Relaxed structures from a DFT study of interstitial Cu at the Sb core of the 90° Shockley partial in GaSb (F-43m)

They can include metastable forms and reference structures, such as a clean host or a free molecule. Learned potentials proposed many of the starting structures, and made any amorphous part.

The defect in the dipole's cell (CuGa288Sb288), relaxed in r2SCAN:
577
Lattice="21.2393 -21.3152 0.0118 23.7565 21.3152 -0.032 0 0 17.3492" pbc="T T T"
Sb 22.124 -18.205 0.011
Ga 24.599 -17.305 0.012
Sb 16.974 -14.639 0.007
Sb 24.489 -14.649 0.009
Ga 19.482 -13.751 0.012
Ga 26.956 -13.713 0.004
Sb 11.877 -11.109 0.016
Sb 19.44 -11.089 0.01
Sb 26.92 -11.072 0.002
Ga 21.949 -10.208 0.008
Sb 29.427 -7.56 -0.001
Sb 21.974 -7.549 0.012
Ga 16.977 -6.65 0.002
Ga 24.479 -6.658 0.009
Ga 31.92 -6.696 0.017
Ga 9.308 -6.624 0.013
Sb 31.955 -4.051 0.019
Sb 9.217 -3.957 0.016
Sb 17.097 -3.988 -0.002
Sb 24.584 -4 0.017
Ga 4.159 -3.103 0.015
Ga 19.647 -3.113 0.005
Ga 27.087 -3.1 0.011
Sb 19.996 -0.464 0.006
Sb 27.374 -0.445 0.014
Ga 1.26 0.454 0.038
Ga 22.507 0.454 -0.005
Sb 22.85 3.101 0.003
Sb 30.423 3.078 -0.007
Sb 38.356 3.058 0.002
Sb 15.518 3.233 0.001
Ga 33.052 3.866 0.04
Ga 25.377 4.005 0.005
Ga 40.849 4.017 -0.014
Ga 17.997 4.052 0.002
Sb 33.088 6.573 0.008
Sb 18.07 6.685 0.002
Sb 25.501 6.665 0.001
Ga 28.024 7.546 0.005
Ga 35.618 7.505 -0.015
Ga 20.554 7.564 -0.004
Sb 20.579 10.212 -0.005
Sb 28.065 10.211 -0.003
Ga 15.614 11.051 0.013
Ga 23.067 11.107 -0.011
Ga 30.585 11.091 0.004
Sb 15.59 13.687 0.042
Sb 23.031 13.763 -0.017
Sb 30.56 13.764 -0.01
Ga 18.064 14.576 -0.024
Ga 25.523 14.655 -0.016
Sb 25.419 17.313 -0.024
Ga 20.419 18.177 -0.02
Ga 34.459 -3.262 0.13
Sb 3.795 -0.445 0.1
Ga 8.603 0.434 0.078
Ga 14.945 0.674 0.34
Sb 34.973 -0.686 0.63
Ga 12.656 0.665 1.341
Sb 37.614 -0.657 1.912
Sb 13.226 -3.863 2.005
Sb 11.876 3.156 2.026
Sb 30.628 -11.095 2.147
Ga 13.172 -6.553 2.094
Ga 15.852 -3.048 2.146
Sb 31.042 -0.489 2.136
Ga 7.035 4.059 2.122
Ga 14.289 4.148 2.134
Sb 36.879 6.561 2.149
Ga 9.419 7.593 2.1
Sb 21.669 17.284 2.144
Ga 24.137 18.192 2.145
Sb 18.396 -18.193 2.175
Ga 20.883 -17.291 2.181
Sb 20.753 -14.639 2.176
Sb 28.19 -14.618 2.154
Ga 15.652 -13.801 2.176
Ga 23.245 -13.753 2.174
Sb 15.647 -11.112 2.169
Sb 23.2 -11.098 2.172
Ga 33.129 -10.283 2.159
Ga 10.622 -10.169 2.187
Ga 18.17 -10.212 2.181
Ga 25.689 -10.2 2.174
Sb 33.115 -7.659 2.164
Sb 10.635 -7.47 2.177
Sb 18.204 -7.539 2.189
Sb 25.711 -7.549 2.174
Ga 20.73 -6.663 2.183
Ga 28.206 -6.669 2.165
Sb 5.464 -3.969 2.192
Sb 20.847 -3.999 2.194
Sb 28.292 -4.014 2.17
Ga 38.008 -3.268 2.15
Ga 23.369 -3.098 2.185
Ga 30.788 -3.15 2.189
Ga 7.971 -3.022 2.228
Sb 16.403 -0.431 2.246
Sb 23.651 -0.443 2.197
Ga 18.895 0.442 2.208
Ga 26.171 0.47 2.172
Ga 42.564 0.476 2.153
Sb 4.599 3.103 2.17
Sb 19.148 3.097 2.174
Sb 26.615 3.108 2.174
Ga 36.931 3.851 2.156
Ga 21.644 3.998 2.175
Ga 29.191 3.98 2.181
Sb 21.765 6.655 2.167
Sb 29.287 6.65 2.174
Sb 14.352 6.76 2.167
Ga 31.839 7.494 2.19
Ga 16.85 7.558 2.17
Ga 24.264 7.559 2.168
Sb 16.859 10.19 2.176
Sb 24.309 10.22 2.163
Sb 31.869 10.193 2.17
Ga 19.336 11.085 2.164
Ga 26.814 11.115 2.163
Sb 19.3 13.731 2.158
Sb 26.794 13.778 2.157
Ga 21.775 14.632 2.155
Ga 29.302 14.68 2.162
Sb 23.815 20.853 2.163
Ga 35.593 -6.815 2.251
Sb 35.561 -4.186 2.322
Ga 5.098 0.46 2.252
Sb 34.278 2.997 2.266
Sb 7.685 -0.357 2.415
Ga 33.513 0.432 2.536
Sb 12.666 -0.379 3.871
Ga 12.076 -2.976 4.226
Sb 41.262 -0.465 4.238
Ga 38.692 0.447 4.166
Ga 10.675 4.108 4.226
Sb 22.133 -18.202 4.35
Sb 16.97 -14.653 4.339
Sb 24.482 -14.652 4.344
Ga 19.48 -13.761 4.342
Ga 26.96 -13.764 4.338
Sb 11.88 -11.111 4.349
Sb 19.445 -11.1 4.342
Sb 26.906 -11.118 4.338
Ga 14.391 -10.164 4.328
Ga 21.953 -10.215 4.341
Ga 29.389 -10.249 4.322
Sb 21.985 -7.556 4.343
Sb 29.379 -7.617 4.332
Sb 14.407 -7.469 4.303
Ga 31.88 -6.845 4.332
Ga 24.488 -6.656 4.341
Sb 31.873 -4.23 4.331
Sb 39.225 -4.074 4.341
Sb 24.601 -4 4.342
Ga 4.128 -3.118 4.349
Ga 27.105 -3.103 4.337
Sb 27.37 -0.449 4.332
Ga 29.873 0.43 4.291
Ga 1.271 0.462 4.336
Sb 15.435 3.103 4.28
Sb 22.858 3.106 4.346
Sb 38.325 3.089 4.305
Sb 8.206 3.228 4.325
Ga 17.924 3.977 4.335
Ga 25.384 4.013 4.34
Ga 40.845 4.003 4.301
Sb 18.04 6.63 4.335
Sb 10.656 6.737 4.255
Sb 25.512 6.676 4.336
Ga 20.528 7.53 4.334
Ga 35.625 7.502 4.328
Ga 13.131 7.6 4.337
Ga 28.035 7.569 4.335
Sb 13.121 10.222 4.339
Sb 20.566 10.183 4.328
Sb 28.089 10.24 4.329
Ga 23.053 11.09 4.331
Ga 30.614 11.142 4.328
Sb 23.021 13.747 4.324
Sb 30.624 13.831 4.323
Ga 18.061 14.595 4.333
Ga 25.511 14.64 4.323
Sb 25.398 17.297 4.316
Ga 20.419 18.196 4.302
Ga 24.608 -17.302 4.351
Ga 16.952 -6.611 4.356
Ga 9.391 -6.503 4.354
Sb 17.036 -3.938 4.369
Sb 9.415 -3.792 4.358
Ga 19.607 -3.089 4.36
Sb 3.776 -0.457 4.355
Sb 19.953 -0.44 4.444
Ga 15.148 0.431 4.395
Ga 22.49 0.457 4.398
Sb 30.426 3.056 4.366
Ga 33.051 3.89 4.442
Sb 33.088 6.588 4.391
Ga 15.625 11.027 4.352
Sb 15.61 13.652 4.378
Ga 34.292 -3.299 4.49
Ga 8.795 0.662 4.687
Sb 33.791 -0.704 4.987
Ga 11.075 0.652 5.696
Sb 31.176 -0.664 6.307
Sb 37.7 -0.504 6.384
Ga 42.503 0.454 6.423
Sb 11.823 3.142 6.375
Ga 9.429 7.579 6.444
Sb 18.363 -18.207 6.509
Ga 20.859 -17.308 6.515
Sb 20.739 -14.65 6.516
Sb 28.188 -14.609 6.523
Ga 23.235 -13.766 6.515
Ga 15.703 -13.747 6.507
Sb 15.674 -11.075 6.493
Sb 23.189 -11.109 6.514
Sb 30.631 -11.1 6.489
Ga 10.624 -10.172 6.518
Ga 18.194 -10.198 6.509
Ga 25.679 -10.216 6.505
Ga 33.12 -10.249 6.52
Sb 25.697 -7.566 6.511
Sb 33.11 -7.624 6.527
Sb 10.634 -7.475 6.52
Sb 18.228 -7.535 6.505
Ga 35.603 -6.812 6.548
Ga 20.752 -6.658 6.511
Ga 28.192 -6.703 6.506
Ga 13.167 -6.557 6.492
Sb 28.253 -4.059 6.511
Sb 5.438 -4.003 6.508
Sb 20.874 -4 6.51
Sb 13.213 -3.864 6.482
Ga 30.746 -3.264 6.486
Ga 37.966 -3.17 6.484
Ga 7.933 -3.051 6.506
Ga 23.401 -3.099 6.515
Sb 23.742 -0.45 6.532
Ga 26.255 0.474 6.523
Sb 4.598 3.118 6.511
Sb 19.12 3.09 6.513
Sb 26.614 3.119 6.513
Ga 14.306 4.009 6.466
Ga 21.63 3.989 6.508
Ga 29.167 4.001 6.505
Ga 37.04 3.982 6.51
Ga 7.046 4.071 6.521
Sb 14.329 6.658 6.488
Sb 21.756 6.651 6.506
Sb 29.28 6.667 6.508
Sb 36.951 6.652 6.492
Ga 16.823 7.512 6.502
Ga 24.26 7.549 6.504
Ga 31.816 7.546 6.526
Sb 16.853 10.149 6.512
Sb 24.304 10.209 6.5
Sb 31.859 10.226 6.506
Ga 19.331 11.058 6.496
Ga 26.81 11.098 6.499
Sb 19.307 13.704 6.488
Sb 26.782 13.76 6.492
Ga 21.771 14.642 6.488
Ga 29.288 14.65 6.488
Sb 21.666 17.301 6.477
Ga 24.138 18.206 6.482
Sb 23.814 20.869 6.465
Sb 35.572 -4.186 6.592
Ga 15.803 -3.008 6.56
Sb 7.347 -0.434 6.614
Ga 4.872 0.457 6.557
Ga 18.651 0.451 6.599
Sb 34.52 3.055 6.597
Sb 16.053 -0.347 6.746
Ga 35.262 0.478 6.816
Sb 11.072 -0.411 8.206
Ga 38.891 0.416 8.543
Sb 14.444 -7.517 8.639
Sb 39.214 -4.095 8.634
Ga 11.716 -3.006 8.554
Sb 27.551 -0.453 8.623
Sb 41.389 -0.468 8.626
Ga 30.148 0.446 8.615
Sb 30.474 3.092 8.644
Ga 10.689 4.09 8.561
Sb 10.646 6.718 8.612
Ga 18.061 14.579 8.645
Ga 20.411 18.183 8.645
Sb 22.123 -18.205 8.686
Ga 24.598 -17.306 8.687
Sb 16.972 -14.642 8.682
Sb 24.488 -14.649 8.684
Ga 19.481 -13.751 8.687
Ga 26.955 -13.714 8.679
Sb 11.883 -11.1 8.69
Sb 19.444 -11.088 8.684
Sb 26.919 -11.073 8.677
Ga 14.404 -10.196 8.666
Ga 21.953 -10.205 8.683
Ga 29.411 -10.203 8.657
Sb 29.427 -7.56 8.674
Sb 21.985 -7.544 8.686
Ga 24.494 -6.652 8.684
Ga 31.921 -6.702 8.693
Ga 9.308 -6.624 8.69
Ga 16.98 -6.647 8.677
Sb 31.966 -4.056 8.69
Sb 9.217 -3.956 8.693
Sb 17.1 -3.985 8.673
Sb 24.612 -3.991 8.687
Ga 4.157 -3.103 8.689
Ga 19.65 -3.108 8.682
Ga 27.126 -3.094 8.684
Sb 20.001 -0.46 8.683
Ga 1.25 0.453 8.702
Ga 22.516 0.455 8.674
Sb 8.269 3.112 8.661
Sb 22.853 3.103 8.679
Sb 38.349 3.05 8.662
Sb 15.516 3.235 8.678
Ga 33.075 3.919 8.71
Ga 25.38 4.008 8.681
Ga 40.842 4.011 8.658
Ga 17.994 4.056 8.68
Sb 33.098 6.608 8.676
Sb 18.068 6.689 8.68
Sb 25.502 6.666 8.677
Ga 28.026 7.544 8.681
Ga 35.631 7.518 8.661
Ga 13.13 7.565 8.653
Ga 20.551 7.568 8.674
Sb 13.121 10.194 8.664
Sb 20.577 10.214 8.673
Sb 28.066 10.209 8.673
Ga 15.621 11.017 8.676
Ga 23.065 11.11 8.666
Ga 30.584 11.093 8.682
Sb 15.604 13.643 8.691
Sb 23.029 13.766 8.659
Sb 30.56 13.765 8.667
Ga 25.522 14.657 8.66
Sb 25.417 17.315 8.652
Ga 34.474 -3.28 8.802
Sb 3.788 -0.445 8.77
Ga 8.604 0.434 8.755
Ga 14.939 0.677 9.019
Sb 34.966 -0.687 9.184
Ga 12.653 0.666 10.02
Sb 37.609 -0.657 10.588
Sb 13.227 -3.863 10.68
Sb 11.874 3.157 10.703
Sb 18.389 -18.196 10.848
Sb 28.189 -14.616 10.83
Ga 23.245 -13.752 10.849
Sb 15.65 -11.111 10.843
Sb 23.203 -11.096 10.848
Sb 30.624 -11.093 10.824
Ga 33.118 -10.267 10.843
Ga 28.217 -6.659 10.845
Ga 13.173 -6.553 10.769
Ga 37.992 -3.275 10.817
Ga 15.853 -3.047 10.82
Sb 23.72 -0.444 10.84
Ga 26.276 0.454 10.797
Ga 42.542 0.47 10.803
Sb 4.597 3.104 10.845
Sb 19.147 3.101 10.849
Sb 26.637 3.102 10.837
Ga 36.928 3.844 10.823
Ga 21.643 4 10.848
Ga 29.214 3.958 10.85
Ga 7.033 4.06 10.797
Ga 14.287 4.149 10.811
Sb 29.298 6.636 10.84
Sb 36.886 6.558 10.822
Sb 21.765 6.657 10.842
Sb 14.351 6.76 10.846
Ga 9.417 7.595 10.777
Ga 16.849 7.561 10.85
Ga 24.264 7.561 10.843
Sb 24.308 10.221 10.838
Sb 31.871 10.193 10.847
Ga 19.333 11.091 10.84
Ga 26.813 11.114 10.838
Sb 19.293 13.739 10.834
Sb 26.792 13.779 10.832
Ga 21.769 14.637 10.828
Ga 29.301 14.68 10.838
Sb 21.659 17.29 10.815
Ga 24.129 18.194 10.816
Sb 23.8 20.855 10.823
Ga 20.877 -17.293 10.855
Sb 20.753 -14.639 10.851
Ga 15.654 -13.801 10.851
Ga 10.624 -10.17 10.864
Ga 18.172 -10.21 10.855
Ga 25.693 -10.195 10.85
Sb 33.105 -7.64 10.856
Sb 10.636 -7.47 10.853
Sb 18.209 -7.536 10.862
Sb 25.722 -7.543 10.851
Ga 35.608 -6.879 10.887
Ga 20.737 -6.659 10.855
Sb 5.461 -3.969 10.867
Sb 20.861 -3.995 10.864
Sb 28.315 -4.005 10.851
Ga 23.388 -3.095 10.852
Ga 30.817 -3.141 10.868
Ga 7.969 -3.022 10.904
Sb 31.122 -0.49 10.874
Sb 16.402 -0.43 10.919
Ga 18.893 0.446 10.88
Ga 5.092 0.46 10.924
Sb 34.282 3.001 10.905
Ga 31.845 7.495 10.87
Sb 16.857 10.192 10.857
Sb 35.582 -4.276 10.951
Sb 7.681 -0.357 11.09
Ga 33.589 0.418 11.132
Sb 12.666 -0.38 12.548
Ga 38.735 0.43 12.828
Ga 12.076 -2.977 12.901
Sb 41.302 -0.457 12.93
Ga 10.674 4.112 12.902
Sb 10.656 6.741 12.93
Sb 22.131 -18.199 13.023
Ga 24.607 -17.297 13.025
Sb 16.97 -14.657 13.013
Sb 24.487 -14.646 13.019
Ga 19.478 -13.763 13.017
Ga 26.966 -13.749 13.013
Sb 11.882 -11.117 13.024
Sb 19.445 -11.101 13.016
Sb 26.92 -11.1 13.014
Ga 14.391 -10.165 13.001
Ga 21.953 -10.215 13.016
Ga 29.404 -10.213 12.998
Sb 21.987 -7.555 13.016
Sb 29.413 -7.574 13.014
Sb 14.409 -7.47 12.977
Ga 24.489 -6.654 13.015
Ga 31.906 -6.726 13.022
Ga 16.953 -6.611 13.028
Ga 9.39 -6.505 13.03
Sb 39.218 -4.055 13.019
Sb 24.608 -3.998 13.014
Sb 17.041 -3.938 13.04
Sb 9.415 -3.793 13.032
Ga 4.123 -3.116 13.023
Ga 19.613 -3.088 13.027
Ga 27.114 -3.103 13.019
Sb 35.061 -0.703 12.996
Sb 3.768 -0.456 13.025
Sb 27.395 -0.451 12.999
Ga 29.908 0.425 13.039
Ga 1.26 0.462 13.001
Ga 22.518 0.452 13.039
Sb 15.436 3.102 12.954
Sb 22.865 3.103 13.012
Sb 30.436 3.054 13.049
Sb 38.316 3.073 12.978
Sb 8.205 3.23 13
Ga 17.923 3.982 13.011
Ga 25.394 4.003 13.005
Ga 40.831 3.995 12.975
Sb 18.039 6.636 13.015
Sb 25.517 6.669 13.004
Ga 20.527 7.532 13.009
Ga 35.629 7.494 13.002
Ga 13.13 7.607 13.012
Ga 28.041 7.558 13.003
Sb 13.121 10.231 13.014
Sb 20.563 10.186 13.003
Sb 28.091 10.232 13
Ga 15.625 11.039 13.035
Ga 23.05 11.092 13.006
Ga 30.615 11.137 13.006
Sb 23.016 13.75 12.998
Sb 30.624 13.828 12.999
Ga 18.056 14.611 13.008
Ga 25.507 14.642 12.997
Sb 25.393 17.299 12.988
Ga 20.42 18.204 12.978
Sb 31.924 -4.092 13.051
Ga 34.394 -3.245 13.086
Sb 19.973 -0.441 13.101
Ga 15.149 0.43 13.069
Ga 33.059 3.867 13.1
Sb 33.096 6.572 13.065
Sb 15.606 13.664 13.059
Ga 8.793 0.663 13.361
Ga 11.074 0.652 14.37
Cu 33.341 -0.45 14.77
Sb 11.823 3.142 15.049
Sb 37.813 -0.477 15.126
Ga 42.534 0.458 15.11
Ga 14.307 4.008 15.139
Ga 9.431 7.587 15.117
Sb 23.834 20.871 15.148
Sb 18.361 -18.207 15.184
Ga 20.857 -17.308 15.19
Sb 20.739 -14.651 15.19
Sb 28.19 -14.604 15.197
Ga 15.701 -13.75 15.18
Ga 23.234 -13.767 15.19
Sb 15.672 -11.078 15.167
Sb 23.186 -11.112 15.188
Sb 30.635 -11.089 15.162
Ga 10.623 -10.177 15.192
Ga 18.191 -10.2 15.182
Ga 25.675 -10.219 15.18
Ga 33.121 -10.228 15.189
Sb 25.688 -7.573 15.187
Sb 33.116 -7.599 15.198
Sb 10.634 -7.479 15.194
Sb 18.225 -7.537 15.179
Ga 35.606 -6.776 15.234
Ga 20.748 -6.66 15.183
Ga 28.178 -6.71 15.183
Ga 13.168 -6.559 15.166
Sb 28.234 -4.075 15.199
Sb 5.436 -4.003 15.181
Sb 20.87 -4.002 15.18
Sb 13.215 -3.866 15.155
Ga 30.696 -3.198 15.205
Ga 37.976 -3.156 15.179
Ga 7.931 -3.05 15.18
Ga 23.395 -3.103 15.183
Ga 15.806 -3.009 15.231
Sb 30.963 -0.602 15.215
Sb 23.725 -0.453 15.193
Ga 4.867 0.458 15.229
Ga 26.23 0.473 15.176
Sb 4.598 3.12 15.184
Sb 19.124 3.088 15.184
Sb 26.612 3.116 15.185
Ga 21.635 3.984 15.176
Ga 29.166 4.002 15.184
Ga 37.035 3.969 15.186
Ga 7.046 4.075 15.195
Sb 21.759 6.647 15.177
Sb 36.95 6.643 15.171
Sb 14.331 6.658 15.159
Sb 29.279 6.666 15.182
Ga 16.82 7.524 15.183
Ga 24.264 7.544 15.173
Ga 31.821 7.528 15.202
Sb 16.848 10.165 15.198
Sb 24.305 10.205 15.171
Sb 31.862 10.214 15.182
Ga 19.33 11.062 15.171
Ga 26.811 11.094 15.169
Sb 19.302 13.709 15.161
Sb 26.781 13.758 15.163
Ga 21.769 14.642 15.164
Ga 29.287 14.65 15.161
Sb 21.664 17.3 15.153
Ga 24.137 18.205 15.159
Sb 35.572 -4.147 15.259
Sb 7.344 -0.433 15.286
Ga 18.664 0.448 15.261
Sb 34.514 3.03 15.272
Sb 16.063 -0.349 15.415
Ga 35.369 0.485 15.565
Sb 11.071 -0.412 16.878
Ga 11.717 -3.007 17.227
Ga 10.69 4.092 17.234
Ga 14.4 -10.202 17.34
Ga 29.412 -10.202 17.332
Sb 14.44 -7.522 17.313
Sb 39.221 -4.1 17.318
Sb 41.444 -0.47 17.323
Ga 38.974 0.443 17.285
Ga 29.882 0.462 17.333
Sb 8.27 3.113 17.333
Sb 10.648 6.72 17.284
Ga 13.134 7.565 17.321
Sb 13.125 10.194 17.326
